Computed values

Calculations on an O atom (neighbours Ga at 1.89 Å (which has 4 O), Zn at 2.05 Å (3 O), In at 2.18 Å (6 O), Zn at 2.23 Å (4 O); 3.64 Å from the defect) at an O vacancy holding one H (charge +1; as H on metal; the missing O was bonded to 2 Ga and 1 Zn; nearest metals Ga at 1.8 Å, Zn at 2.0 Å, Ga at 2.8 Å, Zn at 3.2 Å and In at 3.3 Å) in InGaZnO4 with an amorphous structure with DFT-r2SCAN (remark: such values missed their lab check; a learned potential made the glass) yield a ¹⁷O quadrupolar coupling constant C_Q of 2.33 MHz and an electric-field-gradient (EFG) asymmetry η of 0.86.